{"compound": "HfO2 in the polar orthorhombic Pca2_1 structure with W replacing 6.25% of the cations and 3.12% of the cation sites left empty for charge compensation", "system": "fully relaxed Hf29W2O64 supercell, one special quasi-random structure", "method": "r²SCAN", "mean static permittivity (at fixed strain)": 24.0, "static permittivity along the long axis a (at fixed strain)": 20.8, "static permittivity along b (at fixed strain)": 24.4, "static permittivity along the polar axis c (at fixed strain)": 26.9}